Relaxed structures from a DFT study of these cases:
- an O vacancy with added NH near the interface of HfO2/SiO2 on Si(001) (model 2)
- an O vacancy near the interface of HfO2/SiO2 on Si(001) (model 2)

They can include metastable forms and reference structures, such as a clean host or a free molecule. Learned potentials proposed many of the starting structures, and made any amorphous part.

A periodic cell (H5Hf33NO129Si122), relaxed in r2SCAN:
290
Lattice="10.8885 0 0 0 10.8885 0 -0.2638 -0.329 39.0348" pbc="T T T"
O 7.939 8.001 0.177
O 2.732 8.081 0.23
O 2.65 2.587 0.334
Si 9.012 9.19 0.537
Si 7.342 1.642 0.613
Si 1.644 6.903 0.567
Si 1.559 1.435 0.721
Si 8.96 3.454 0.697
Si 6.828 6.894 0.659
Si 3.833 9.204 0.716
Si 3.732 3.724 0.776
Si 10.767 8.036 1.708
Si 5.451 2.537 1.831
Si 10.755 2.547 1.938
Si 8.015 5.252 1.889
Si 2.607 5.327 2.046
Si 2.659 10.74 2.02
Si 8.08 10.775 2.019
Si 5.354 8.047 2.059
Si 9.45 6.657 3.177
Si 1.203 9.352 3.24
Si 4.079 1.222 3.29
Si 6.678 3.933 3.302
Si 1.192 3.958 3.32
Si 9.501 1.166 3.37
Si 4.007 6.646 3.383
Si 6.684 9.452 3.376
Si 2.649 2.593 4.613
Si 8.079 2.57 4.643
Si 2.587 8.025 4.643
Si 8.099 8.021 4.606
Si 5.349 5.268 4.709
Si 10.748 5.333 4.655
Si 10.826 10.693 4.705
Si 5.334 10.772 4.742
Si 1.31 1.212 5.997
Si 6.725 1.24 6.048
Si 9.408 3.953 6.014
Si 1.25 6.662 6.018
Si 6.73 6.665 5.999
Si 3.944 9.382 6.029
Si 9.431 9.356 6.039
Si 3.972 3.929 6.052
Si 10.811 2.585 7.331
Si 5.362 2.588 7.408
Si 2.612 5.312 7.389
Si 8.059 5.309 7.385
Si 5.335 8.013 7.355
Si 10.792 8.002 7.396
Si 2.62 10.749 7.402
Si 8.067 10.741 7.386
Si 4 1.212 8.742
Si 9.443 1.244 8.706
Si 1.254 3.939 8.733
Si 6.692 9.363 8.729
Si 6.713 3.968 8.775
Si 3.982 6.671 8.758
Si 9.419 6.653 8.751
Si 1.256 9.373 8.752
Si 2.641 2.59 10.072
Si 8.124 2.619 10.106
Si 5.339 5.32 10.135
Si 10.765 5.285 10.1
Si 2.627 8.037 10.139
Si 8.052 8.008 10.104
Si 5.346 10.726 10.089
Si 10.75 10.733 10.058
Si 1.257 1.192 11.348
Si 6.738 1.22 11.376
Si 9.366 9.419 11.45
Si 3.98 3.942 11.475
Si 1.201 6.661 11.45
Si 6.723 6.659 11.516
Si 4.009 9.397 11.51
Si 9.47 3.963 11.555
Si 5.425 2.554 12.746
Si 2.578 -0.093 12.769
Si 8.02 -0.093 12.824
Si -0.01 2.499 12.785
Si 2.569 5.313 12.801
Si 10.719 8.059 12.79
Si 8.03 5.276 12.947
Si 5.398 8.05 12.888
Si 9.443 1.233 14.137
Si 3.987 1.273 14.079
Si 3.97 6.648 14.129
Si 1.236 9.4 14.114
Si 1.415 3.758 14.18
Si 9.224 6.884 14.232
Si 6.709 3.808 14.277
Si 6.65 9.534 14.307
H 10.364 6.162 14.948
Si 4.947 4.918 15.336
Si 3.417 3.108 15.433
Si 2.791 8.214 15.402
Si 10.626 10.598 15.445
Si 4.884 10.585 15.542
Si 8.357 2.692 15.625
Si 10.708 4.573 15.596
Si 8.247 8.56 15.717
O 3.869 9.345 15.883
N 9.319 3.955 16.093
O 9.52 9.527 16.058
H 0.409 0.354 16.608
O 0.755 5.319 16.648
O 2.119 7.59 16.75
H 5.238 5.267 16.756
O 7.962 1.763 16.925
O 5.052 0.42 17.002
O 3.777 2.716 17.016
O 7.532 8.361 17.19
Si 1.274 6.495 17.565
Si 4.639 1.693 17.935
O -0.008 7.231 18.209
Si 7.583 1.442 18.464
O 6.066 2.072 18.647
O 2.196 5.662 18.602
Si 7.59 9.09 18.65
O 7.533 10.698 18.601
O 3.576 1.484 19.174
O 3.916 7.473 19.161
O 8.943 8.602 19.398
O 8.648 2.036 19.546
O 4.271 9.991 19.477
Si 10.362 7.851 19.602
O 6.38 8.478 19.574
Si 3.119 6.207 19.787
Si 4.811 8.555 19.958
Si 3.654 0.339 20.284
O 4.228 5.176 20.295
O 0.624 8.718 20.269
O 10.48 3.805 20.587
O 9.967 6.583 20.6
Si 9.651 2.399 20.805
O 6.828 5.781 20.825
O 2.234 -0.139 20.962
O 10.738 1.15 20.991
O 2.062 6.56 20.992
Si 5.457 5.108 21.339
O 4.301 8.385 21.506
O 4.559 0.721 21.556
O 5.593 3.556 21.72
O 6.968 10.47 21.735
Hf 0.269 5.232 21.85
Hf 8.287 6.701 21.762
Hf 1.956 8.515 21.762
Si 1.016 0.543 21.924
O 8.787 2.449 22.19
O 9.124 8.652 22.23
Si 5.697 0.235 22.554
O 6.85 7.969 22.69
Si 7.728 9.374 22.676
O 0.664 10.017 22.692
O 5.106 5.763 22.842
O 1.672 1.576 22.933
O 9.233 5.434 22.868
O 0.576 7.372 23.009
O 0.024 3.699 23.08
O 2.06 5.019 23.167
O 6.121 1.5 23.488
O 2.929 8.206 23.571
Hf 5.423 3.515 23.657
Hf 4.936 7.724 23.656
O 5.416 10.004 23.731
Hf 9.138 3.326 23.933
Hf 1.648 3.182 24.142
Hf 10.37 8.882 24.066
O 8.192 10.093 24.052
O 3.702 2.756 24.332
O 7.222 3.99 24.297
Hf 1.966 6.568 24.502
O 8.955 7.74 25.008
Hf 6.717 0.366 25.244
O -0.1 2.412 25.227
O 3.829 6.534 25.201
O 8.289 1.856 25.283
O 6.162 7.494 25.32
O 0.651 5.232 25.373
O 0.111 10.27 25.435
O 0.664 7.839 25.654
O 5.228 4.328 25.878
O 9.116 4.475 25.943
Hf 9.974 6.34 26.141
O 5.855 1.916 26.172
O 2.075 3.353 26.16
Hf 9.828 0.832 26.296
Hf 3.929 2.666 26.442
Hf 7.195 3.576 26.413
Hf 7.485 8.536 26.507
O 5.743 10 26.469
O 8.243 10.456 26.546
Hf 5.175 6.243 26.77
Hf 0.246 3.712 27.037
O 3.319 0.871 27.201
Hf 1.235 9.445 27.175
O 3.109 8.709 27.299
O 6.864 5.213 27.542
O 8.956 7.526 27.515
O 9.741 2.326 27.691
O 0.063 0.045 27.901
O -0.144 5.558 27.885
O 6.235 7.737 27.888
O 3.823 6.09 28.249
Hf 4.528 10.054 28.156
O 7.26 2.777 28.32
O 3.865 3.364 28.348
O 1.129 2.683 28.528
O 0.76 8.054 28.518
O 6.472 10.052 29.114
Hf 2.838 1.702 29.16
Hf 2.734 7.597 29.249
O 2.37 10.22 29.191
Hf 9.932 7.114 29.314
O 4.65 0.816 29.379
Hf 10.488 1.368 29.452
Hf 7.175 4.47 29.536
O 8.615 0.706 29.618
Hf 6.62 1.246 29.57
O 4.421 8.554 29.681
O 8.886 5.421 29.753
Hf 6.371 8.06 29.945
Hf 4.109 4.645 30.009
O 5.904 5.968 30.005
O 8.514 8.36 30.116
O 5.674 3.146 30.275
O 1.427 1.227 30.524
O 2.694 5.94 30.511
O 2.909 3.151 30.829
O 10.494 10.399 30.793
O 10.467 2.835 31.043
O -0.157 6.434 31.018
O 1.87 8.194 31.055
Hf 1.627 10.164 31.184
Hf 8.516 10.266 31.235
O 7.853 3.796 31.388
O 7.037 1.084 31.505
Hf 9.7 4.708 31.581
O 6.748 9.2 31.688
Hf 1.362 2.692 32.03
O 3.376 10.401 32.052
O 4.934 4.678 32.15
Hf 1.564 6.512 32.247
Hf 6.162 2.834 32.33
O 0.811 4.568 32.486
O 5.426 7.368 32.543
O 1.11 0.702 32.918
O 4.743 1.565 32.934
Si 4.76 5.973 33.139
Si 6.179 8.699 33.13
O 8.856 10.319 33.208
Si 4.19 0.106 33.302
O 9.009 5.394 33.284
O 3.202 6.251 33.352
O 0.591 7.609 33.577
O 5.26 9.858 33.776
O 6.607 3.325 34.182
O 7.406 8.403 34.156
Si 1.657 0.898 34.429
O 1.587 2.598 34.376
O 5.63 5.761 34.475
O 3.142 0.318 34.565
Si 8.549 9.519 34.581
Si 9.254 5.153 34.85
O 10.196 3.815 34.992
Si 0.05 7.649 35.082
Si 6.421 4.546 35.198
O 9.916 8.902 35.218
Si 0.808 3.565 35.515
O 10.061 6.363 35.521
O 0.739 0.39 35.643
O 1.645 4.901 35.738
O 7.892 4.997 35.696
O 7.895 10.392 35.802
O 1.349 7.553 36.088
O 5.501 4.257 36.495
Si 1.942 6.173 36.721
O 0.736 2.667 36.858
O 3.559 6.188 36.904
Si 0.217 1.132 36.996
O 9.505 1.097 37.083
Si 8.336 -0.014 37.276
Si 4.688 5.19 37.528
O 7.104 0.683 38.095
O 1.157 5.885 38.13
O 8.981 9.656 38.157
O 0.835 0.457 38.321
H 9.074 3.517 38.348
O 3.921 4.124 38.448
O 5.754 6.067 38.372
H 4.2 9.473 38.545

A periodic cell (H5Hf33NO129Si122), relaxed in r2SCAN:
290
Lattice="10.8885 0 0 0 10.8885 0 -0.2638 -0.329 39.0348" pbc="T T T"
O 7.909 7.981 0.162
O 2.692 8.057 0.219
O 2.616 2.563 0.323
Si 8.981 9.17 0.528
Si 7.307 1.62 0.6
Si 1.607 6.877 0.558
Si 1.529 1.409 0.711
Si 8.924 3.43 0.681
Si 6.805 6.872 0.654
Si 3.797 9.177 0.699
Si 3.701 3.698 0.759
Si 10.728 8.005 1.696
Si 5.413 2.506 1.815
Si 10.717 2.518 1.92
Si 7.984 5.225 1.878
Si 2.57 5.297 2.029
Si 5.318 8.02 2.042
Si 2.624 10.709 2.005
Si 8.036 10.748 2.004
Si 9.414 6.623 3.167
Si 1.165 9.322 3.222
Si 9.458 1.139 3.35
Si 4.04 1.189 3.276
Si 1.153 3.928 3.304
Si 6.64 3.901 3.278
Si 3.969 6.616 3.362
Si 6.643 9.422 3.363
Si 8.033 2.539 4.623
Si 2.603 2.555 4.594
Si 10.705 5.294 4.647
Si 2.544 7.99 4.62
Si 8.054 7.985 4.589
Si 5.306 5.229 4.681
Si 5.288 10.736 4.729
Si 10.778 10.66 4.679
Si 1.256 1.173 5.974
Si 6.677 1.21 6.027
Si 3.928 3.894 6.022
Si 9.361 3.908 6.004
Si 1.205 6.633 5.998
Si 6.685 6.618 5.972
Si 3.894 9.341 6.013
Si 9.385 9.325 6.012
Si 10.757 2.529 7.323
Si 5.284 7.954 7.324
Si 5.305 2.551 7.385
Si 2.566 5.272 7.356
Si 8.009 5.268 7.368
Si 10.744 7.977 7.373
Si 2.553 10.702 7.378
Si 8.019 10.707 7.357
Si 3.922 1.174 8.702
Si 9.395 1.176 8.709
Si 1.204 3.906 8.694
Si 3.925 6.623 8.735
Si 9.373 6.627 8.72
Si 6.643 9.316 8.672
Si 6.66 3.92 8.752
Si 1.196 9.337 8.752
Si 2.559 2.543 10.045
Si 5.258 10.651 10.001
Si 8.073 2.567 10.081
Si 5.279 5.266 10.108
Si 10.733 5.265 10.053
Si 2.562 7.981 10.121
Si 8.008 7.992 10.065
Si 10.686 10.667 10.102
Si 6.66 1.109 11.269
Si 1.171 1.18 11.369
Si 3.904 3.884 11.439
Si 6.661 6.649 11.436
Si 9.433 3.955 11.485
Si 1.154 6.61 11.458
Si 9.326 9.308 11.515
Si 3.935 9.358 11.465
Si 5.329 2.416 12.625
Si 2.507 10.75 12.737
Si 10.797 2.53 12.807
Si 2.508 5.236 12.794
Si 8.018 5.319 12.825
Si 5.337 8.008 12.814
Si 7.897 10.717 12.78
Si 10.664 7.91 12.899
Si 6.79 3.666 13.944
Si 9.122 1.39 14.025
Si 3.929 1.19 14.06
Si 3.958 6.582 14.051
Si 1.116 9.433 14.103
Si 1.301 3.803 14.283
Si 6.588 9.409 14.287
Si 9.304 6.567 14.419
N 8.007 2.62 14.728
Si 5.033 4.79 15.176
Si 2.711 8.149 15.327
Si 3.408 3.068 15.387
Si 10.4 10.719 15.364
Si 4.827 10.47 15.527
Si 10.439 4.725 15.556
Si 8.228 8.422 15.677
O 3.777 9.258 15.907
O 9.417 9.518 15.931
Si 8.611 3.292 16.211
H 0.191 0.447 16.537
O 2.007 7.314 16.536
H 5.341 5.151 16.59
H 7.62 4.257 16.759
O 3.891 2.666 16.94
O 0.312 5.226 16.912
O 5.084 0.319 16.971
O 7.568 8.31 17.194
O 8.699 2.026 17.258
Si 1.165 6.407 17.555
Si 4.783 1.663 17.846
O 0.084 7.381 18.252
O 6.28 2.078 18.382
Si 7.809 1.47 18.509
O 7.699 10.724 18.465
O 2.184 5.634 18.56
Si 7.635 9.111 18.611
O 3.929 7.471 19.093
O 3.8 1.546 19.16
O 8.94 8.607 19.441
O 4.195 9.991 19.431
O 6.372 8.59 19.519
Si 10.402 7.927 19.647
Si 3.119 6.216 19.73
O 8.604 1.981 19.815
Si 4.799 8.577 19.897
Si 3.721 0.387 20.258
O 4.24 5.216 20.29
O 0.625 8.819 20.344
O 10.024 6.623 20.607
O 10.473 3.828 20.654
O 6.85 5.841 20.814
O 2.067 6.598 20.937
O 2.292 -0.024 20.959
Si 9.688 2.412 20.959
O -0.097 1.187 21.099
Si 5.479 5.159 21.329
O 4.656 0.716 21.521
O 4.316 8.396 21.455
O 5.633 3.607 21.715
O 7.06 10.513 21.749
Hf 8.329 6.743 21.752
Hf 2.02 8.541 21.762
Hf 0.311 5.283 21.875
Si 1.107 0.591 21.985
O 8.844 2.456 22.347
O 9.193 8.684 22.263
Si 5.771 0.261 22.553
O 6.908 8.011 22.686
Si 7.796 9.411 22.697
O 0.785 10.052 22.744
O 5.148 5.807 22.84
O 9.27 5.494 22.883
O 1.747 1.626 23
O 0.641 7.405 23.018
O 0.078 3.761 23.12
O 2.115 5.075 23.172
O 6.158 1.533 23.498
O 2.998 8.236 23.567
Hf 5.483 3.557 23.657
Hf 4.999 7.759 23.664
O 5.475 10.025 23.72
Hf 9.209 3.411 24.023
Hf 10.441 8.925 24.087
O 8.243 10.129 24.08
Hf 1.703 3.249 24.177
O 7.264 4.04 24.332
O 3.758 2.83 24.352
Hf 2.025 6.615 24.515
O 9.021 7.791 25.037
O 3.887 6.575 25.21
Hf 6.771 0.412 25.26
O 8.33 1.914 25.335
O -0.054 2.471 25.27
O 6.22 7.529 25.327
O 0.706 5.276 25.391
O 0.156 10.318 25.465
O 0.727 7.887 25.664
O 5.271 4.366 25.91
O 9.159 4.541 25.993
O 5.896 1.949 26.195
O 2.124 3.399 26.193
Hf 10.038 6.398 26.173
Hf 9.872 0.878 26.326
Hf 7.225 3.619 26.443
Hf 3.976 2.702 26.461
Hf 7.535 8.577 26.518
O 5.79 10.038 26.47
O 8.288 10.5 26.57
Hf 5.218 6.284 26.789
Hf 0.296 3.758 27.076
O 3.351 0.9 27.209
Hf 1.292 9.504 27.207
O 3.158 8.736 27.313
O 8.992 7.56 27.541
O 6.9 5.255 27.573
O 9.784 2.376 27.724
O 0.104 0.096 27.928
O -0.08 5.611 27.916
O 6.269 7.783 27.896
Hf 4.576 10.08 28.161
O 7.297 2.813 28.342
O 3.862 6.119 28.263
O 3.906 3.389 28.368
O 0.798 8.101 28.532
O 1.171 2.729 28.56
O 6.513 10.084 29.125
Hf 2.873 1.726 29.172
O 2.401 10.252 29.192
Hf 9.974 7.149 29.338
Hf 2.772 7.624 29.26
O 4.686 0.841 29.387
Hf 10.518 1.41 29.478
O 8.648 0.739 29.637
Hf 6.654 1.278 29.583
Hf 7.211 4.504 29.56
O 4.455 8.587 29.693
O 8.928 5.449 29.768
Hf 4.142 4.67 30.027
O 5.938 6.002 30.025
Hf 6.403 8.086 29.957
O 8.545 8.387 30.137
O 5.708 3.174 30.291
O 1.461 1.254 30.537
O 2.724 5.965 30.523
O 2.945 3.175 30.847
O 10.523 10.423 30.804
O -0.13 6.467 31.045
O 10.498 2.862 31.069
O 1.906 8.221 31.068
Hf 1.653 10.191 31.194
Hf 8.543 10.288 31.243
O 7.886 3.82 31.404
O 7.063 1.108 31.52
Hf 9.731 4.737 31.602
O 6.766 9.228 31.695
Hf 1.397 2.717 32.047
O 3.405 10.432 32.057
O 4.96 4.701 32.163
Hf 6.189 2.853 32.343
Hf 1.596 6.54 32.263
O 0.843 4.594 32.5
O 5.441 7.391 32.551
O 1.132 0.712 32.918
O 4.769 1.59 32.958
Si 6.197 8.72 33.135
Si 4.785 5.995 33.154
O 8.883 10.33 33.215
Si 4.213 0.129 33.316
O 9.022 5.422 33.298
O 3.228 6.27 33.371
O 0.613 7.627 33.592
O 5.281 9.878 33.788
O 6.643 3.346 34.189
O 7.427 8.409 34.15
Si 1.668 0.903 34.432
O 1.592 2.603 34.38
O 5.657 5.783 34.487
O 3.156 0.333 34.574
Si 8.566 9.525 34.583
Si 9.262 5.168 34.863
O 10.195 3.822 34.991
Si 0.064 7.66 35.094
Si 6.438 4.561 35.209
O 9.927 8.911 35.23
Si 0.804 3.565 35.518
O 10.077 6.372 35.533
O 0.737 0.39 35.633
O 1.644 4.9 35.733
O 7.904 5.015 35.718
O 7.892 10.391 35.793
O 1.36 7.558 36.102
O 5.497 4.246 36.484
Si 1.935 6.166 36.725
O 0.724 2.66 36.856
O 3.551 6.174 36.911
Si 0.206 1.124 36.987
O 9.494 1.089 37.078
Si 8.323 -0.022 37.272
Si 4.674 5.163 37.524
O 7.083 0.671 38.079
O 1.133 5.86 38.118
O 8.96 9.644 38.153
O 0.818 0.433 38.305
H 9.033 3.491 38.331
O 3.902 4.088 38.428
O 5.738 6.035 38.37
H 4.162 9.444 38.526

A periodic cell (H5Hf33NO129Si122), relaxed in r2SCAN:
290
Lattice="10.8885 0 0 0 10.8885 0 -0.2638 -0.329 39.0348" pbc="T T T"
O 7.99 8.035 0.206
O 2.786 8.114 0.259
O 2.709 2.623 0.358
Si 7.401 1.677 0.645
Si 1.696 6.938 0.601
Si 9.065 9.223 0.568
Si 1.616 1.472 0.741
Si 9.017 3.489 0.727
Si 6.873 6.929 0.675
Si 3.886 9.239 0.745
Si 3.785 3.762 0.813
Si 10.823 8.072 1.745
Si 5.509 2.576 1.865
Si 8.068 5.29 1.911
Si 10.817 2.586 1.965
Si 2.715 10.779 2.047
Si 2.663 5.365 2.084
Si 5.411 8.085 2.087
Si 8.143 10.813 2.055
Si 9.503 6.69 3.21
Si 4.137 1.257 3.323
Si 6.74 3.974 3.335
Si 1.264 9.393 3.276
Si 9.569 1.209 3.405
Si 1.25 3.995 3.356
Si 4.068 6.686 3.417
Si 6.743 9.488 3.408
Si 2.712 2.632 4.648
Si 8.16 8.062 4.641
Si 8.151 2.62 4.679
Si 5.416 5.314 4.745
Si 10.807 5.368 4.692
Si 2.653 8.069 4.68
Si 0.005 10.738 4.745
Si 5.396 10.811 4.777
Si 1.381 1.255 6.043
Si 1.311 6.705 6.048
Si 6.797 6.71 6.043
Si 6.8 1.28 6.073
Si 4.039 3.97 6.082
Si 9.477 3.998 6.07
Si 4.011 9.422 6.076
Si 9.495 9.398 6.073
Si -0.014 2.613 7.388
Si 5.45 2.638 7.428
Si 2.674 5.354 7.415
Si 8.139 5.377 7.44
Si -0.027 8.051 7.431
Si 5.408 8.057 7.408
Si 8.134 10.781 7.425
Si 2.697 10.798 7.453
Si 4.112 1.259 8.77
Si 9.508 1.258 8.771
Si 1.32 3.987 8.767
Si 6.8 4.011 8.804
Si 4.042 6.706 8.789
Si 9.49 6.742 8.821
Si 1.316 9.422 8.793
Si 6.769 9.414 8.787
Si 2.744 2.638 10.069
Si -0.056 5.341 10.137
Si 10.8 10.737 10.149
Si 8.196 2.657 10.151
Si 5.424 5.361 10.15
Si 2.694 8.088 10.163
Si 8.139 8.118 10.209
Si 5.445 10.785 10.156
Si 1.381 1.213 11.323
Si 6.855 1.261 11.477
Si 4.081 3.969 11.485
Si 1.268 6.726 11.476
Si 6.788 6.711 11.531
Si 4.08 9.443 11.534
Si 9.539 4.003 11.583
Si 9.437 9.497 11.677
Si 0.22 2.612 12.722
Si 2.624 -0.078 12.794
Si 5.455 2.54 12.805
Si 2.705 5.396 12.751
Si 10.757 7.978 12.938
Si 5.503 8.138 12.897
Si 8.073 5.326 12.954
Si 8.172 0.159 13.096
Si 4.011 1.252 14.149
Si 4.05 6.739 14.095
Si 1.253 9.443 14.143
Si 1.553 3.93 14.152
Si 6.691 3.896 14.279
Si 9.846 1.612 14.374
Si 9.397 6.616 14.426
Si 6.727 9.579 14.376
N 9.599 3.139 15.328
Si 10.555 4.638 15.268
Si 4.949 5.005 15.338
Si 2.74 8.152 15.39
Si 3.467 3.154 15.455
Si 4.845 10.488 15.615
Si 10.704 10.641 15.572
Si 8.335 8.476 15.695
O 3.818 9.248 16.008
O 9.528 9.562 16.006
Si 8.064 3.215 16.112
O 1.902 7.239 16.474
H 0.496 0.167 16.831
O 0.214 5.061 16.758
H 5.289 5.343 16.751
O 4.993 0.39 17.042
O 7.908 1.816 16.966
O 3.812 2.758 17.044
H 8.027 4.361 17.062
O 7.591 8.28 17.162
Si 1.03 6.27 17.435
Si 4.589 1.671 17.958
O -0.09 7.203 18.148
Si 7.52 1.37 18.493
O 2.052 5.517 18.46
O 7.498 10.624 18.544
Si 7.522 9.009 18.61
O 6.013 2.002 18.704
O 3.755 7.394 18.995
O 3.49 1.448 19.156
O 6.235 8.42 19.439
O 4.116 9.916 19.367
O 8.818 8.491 19.451
O 8.599 1.942 19.561
Si 2.987 6.106 19.628
Si 10.285 7.783 19.557
Si 4.659 8.468 19.808
Si 3.575 0.265 20.226
O 4.145 5.14 20.18
O 0.527 8.673 20.224
O 9.917 6.501 20.546
O 10.418 3.721 20.554
Si 9.604 2.317 20.813
O 6.749 5.709 20.761
O 1.946 6.458 20.854
O 2.174 10.679 20.938
O 10.691 1.074 21.002
Si 5.355 5.054 21.254
O 4.161 8.274 21.359
O 4.536 0.627 21.457
O 5.488 3.499 21.644
Hf 8.221 6.631 21.683
Hf 1.903 8.413 21.669
Hf 0.214 5.164 21.8
O 6.937 10.407 21.754
Si 0.976 0.461 21.92
O 8.731 2.368 22.189
O 9.052 8.594 22.269
Si 5.611 0.139 22.52
O 6.758 7.87 22.597
Si 7.626 9.269 22.694
O 0.631 9.922 22.665
O 9.157 5.362 22.794
O 5.014 5.692 22.768
O 1.632 1.488 22.937
O 0.524 7.265 22.94
O -0.026 3.633 23.041
O 2.016 4.943 23.106
O 6 1.409 23.472
O 2.854 8.111 23.481
Hf 5.364 3.488 23.586
Hf 4.864 7.678 23.602
O 5.247 9.873 23.622
Hf 9.091 3.282 23.912
Hf 10.369 8.773 24.016
Hf 1.592 3.12 24.111
O 7.95 9.908 24.149
O 7.162 3.924 24.243
O 3.657 2.751 24.309
Hf 1.929 6.485 24.444
O 8.929 7.642 24.94
Hf 6.653 0.374 25.249
O -0.147 2.361 25.202
O 3.775 6.51 25.172
O 6.104 7.482 25.249
O 8.246 1.814 25.259
O 0.6 5.164 25.319
O 0.015 10.187 25.403
O 0.641 7.765 25.592
O 5.194 4.353 25.833
O 9.057 4.436 25.901
O 2.026 3.316 26.129
Hf 9.944 6.285 26.112
O 5.806 1.937 26.163
Hf 9.791 0.788 26.289
Hf 3.904 2.729 26.413
Hf 7.141 3.58 26.381
Hf 7.504 8.531 26.37
O 5.671 10.015 26.43
O 8.191 10.461 26.567
Hf 5.15 6.277 26.741
Hf 0.205 3.666 27.015
Hf 1.182 9.375 27.134
O 3.085 8.775 27.211
O 3.332 0.96 27.267
O 8.963 7.538 27.448
O 6.819 5.212 27.514
O 9.726 2.282 27.68
O 10.691 5.502 27.849
O 6.285 7.755 27.797
O 0.075 0.021 27.871
Hf 4.474 10.116 28.129
O 3.823 6.195 28.248
O 7.236 2.781 28.29
O 3.866 3.498 28.313
O 1.11 2.699 28.523
O 0.742 7.969 28.46
O 6.458 10.114 29.055
Hf 2.899 1.886 29.179
O 2.324 10.005 29.208
Hf 9.916 7.099 29.278
Hf 2.716 7.712 29.275
O 4.602 0.824 29.444
Hf 10.52 1.347 29.442
Hf 7.161 4.477 29.505
O 8.615 0.751 29.647
Hf 6.602 1.259 29.567
O 4.467 8.594 29.629
O 8.869 5.421 29.732
Hf 6.422 8.126 29.83
Hf 4.134 4.784 30
O 5.938 6.031 29.977
O 8.559 8.419 30.049
O 5.643 3.192 30.25
O 1.514 1.233 30.491
O 2.719 6.034 30.532
O 2.895 3.276 30.807
O 10.507 10.462 30.799
O 10.496 2.823 31.03
O -0.162 6.412 30.984
O 1.805 8.208 31.093
Hf 1.64 10.176 31.194
Hf 8.527 10.302 31.246
O 7.845 3.783 31.353
O 6.994 1.092 31.508
Hf 9.698 4.692 31.557
O 6.794 9.155 31.656
Hf 1.386 2.713 32.022
O 4.956 4.758 32.129
O 3.389 10.359 32.067
Hf 6.132 2.876 32.306
Hf 1.542 6.512 32.258
O 0.793 4.567 32.487
O 5.338 7.451 32.638
O 4.648 1.642 32.84
O 1.144 0.74 32.919
Si 6.189 8.748 33.12
Si 4.736 6.015 33.168
O 8.859 10.352 33.219
Si 4.202 0.157 33.267
O 9.017 5.365 33.27
O 3.164 6.216 33.377
O 0.571 7.605 33.586
O 5.357 9.995 33.727
O 6.552 3.321 34.175
O 7.406 8.441 34.16
Si 1.695 0.933 34.433
O 1.619 2.631 34.384
O 5.62 5.766 34.488
O 3.183 0.355 34.557
Si 8.553 9.547 34.595
Si 9.261 5.146 34.841
O 10.22 3.824 35.004
Si 0.04 7.655 35.094
Si 6.408 4.545 35.199
O 9.919 8.92 35.224
Si 0.834 3.587 35.528
O 10.038 6.373 35.517
O 0.789 0.415 35.653
O 7.894 4.969 35.673
O 1.657 4.929 35.764
O 7.919 10.416 35.829
O 1.339 7.565 36.1
O 5.514 4.281 36.519
Si 1.96 6.2 36.743
O 0.774 2.689 36.87
O 3.581 6.221 36.919
Si 0.266 1.153 37.01
O 9.553 1.111 37.094
Si 8.379 0.009 37.3
Si 4.719 5.234 37.55
O 7.158 0.715 38.128
O 1.195 5.922 38.164
O 9.028 9.683 38.182
O 0.889 0.492 38.34
H 9.131 3.545 38.376
O 5.795 6.115 38.38
O 3.963 4.182 38.492
H 4.252 9.505 38.573
